EuIn4, (110) film, about 9 Å thick by GGA-PBEsol -> calculated bandgap energy 0.00 eV
NbW, (010) slab, t_film ≈ 11 Å, surface ∥ parent {100}_cubic, outermost W → Re by HSE -> calculated bandgap energy 0.00 eV
Sr2AlBiO6 [I4/m] by HISS -> calculated bandgap energy 3.35 eV
Ti8In(001) surface [I4/mmm, No. 139], film thickness 5.9 Å by r²SCAN -> calculated bandgap energy 0.00 eV
YbCu2Si2(100) surface [I4/mmm, No. 139], film thickness 7.8 Å by HISS -> calculated bandgap energy 0.00 eV [expt.: bulk YbCu2Si2 (ThCr2Si2 type, I4/mmm): band gap = 0 eV (a metal, no gap)]
VWSn [I4/mmm], (110) surface, 8.9 Å film by HISS -> calculated bandgap energy 0.00 eV
ordered Na2Cd0.5Hg0.5SnSe4 [P-42m, No. 111] by DD-RSH-CAM -> calculated bandgap energy 2.38 eV
Ti3Te [Pm-3n, No. 223] by PBEsol+DMFT -> calculated bandgap energy 0.00 eV
Ag2CdSiTe4 [I-42m, No. 121] by HSE -> calculated bandgap energy 1.14 eV
LaAlWO6 [P312], (11-20) surface, 10.1 Å film by HSE -> calculated bandgap energy 4.38 eV
Ta2AgF12 [P-1, No. 2], two-dimensional structure, 1 monolayer by SOGGA -> calculated bandgap energy 0.00 eV
Y2PdGe [P21/m] by optB88-vdW -> calculated bandgap energy 0.00 eV
ordered Sc2In0.5Ga0.5N [P-6m2, No. 187] by HISS -> calculated bandgap energy 0.00 eV
AgNiO2, (100) film, about 10 Å thick (on the ordered crystal's own axes) by HSE (remark: doubtful) -> calculated bandgap energy 1.10 eV
Ca3YPd4 [P4/mmm, No. 123] by r²SCAN -> calculated bandgap energy 0.00 eV
Ca2AgGaSe4 [I-42m, No. 121] by optB88-vdW -> calculated bandgap energy 1.24 eV
Ra2AsI [R-3m], (11-20) surface, 4.9 Å film by r²SCAN+D3(BJ)-ATM -> calculated bandgap energy 1.33 eV
In2SnO5(001) surface [Cmcm, No. 63], film thickness 15.7 Å by HSE12 -> calculated bandgap energy 3.41 eV
Au2Sn3 [R-3c, No. 167] by HISS -> calculated bandgap energy 0.00 eV
ordered In0.8Al0.2As(100) surface [I-4, No. 82], film thickness 9.5 Å by HSE -> calculated bandgap energy 1.34 eV
Fe3PtPd2(110) surface [Pmmm, No. 47], film thickness 6.5 Å by PBEsol+DMFT -> calculated bandgap energy 0.00 eV
CsBiN [C2/m, No. 12] by HSE -> calculated bandgap energy 0.00 eV
ordered CoGa0.2Al0.8(110) surface [P4/mmm, No. 123], film thickness 4.0 Å by HSE -> calculated bandgap energy 0.00 eV
BaAu2InBi(100) surface [I-4m2, No. 119], film thickness 7.0 Å by HSE -> calculated bandgap energy 0.00 eV
CaPtGa2, (010) film, about 10 Å thick, with Sr for the outermost Ca by HISS -> calculated bandgap energy 0.00 eV
CaLa2Ag2Al7 [R3m] by r²SCAN -> calculated bandgap energy 0.00 eV
ErFe2B2 [I4/mmm, No. 139] by HSE -> calculated bandgap energy 0.00 eV
CdI2-type SiS2, two-dimensional structure, 1 monolayer by LDA -> calculated bandgap energy 1.25 eV
Ta2NbP(010) surface [Cmcm, No. 63], film thickness 4.8 Å by r²SCAN+SOC -> calculated bandgap energy 0.00 eV
Co2Sb3 [R-3c], (10-11) surface, 5.2 Å film by LDA -> calculated bandgap energy 0.00 eV
TiGeO4(110) surface [C2/m, No. 12], film thickness 10.5 Å by HISS -> calculated bandgap energy 5.32 eV
GeSi5(001) surface [P21/m, No. 11], 9.5 Å slab, dangling bonds saturated with H by HISS -> calculated bandgap energy 1.95 eV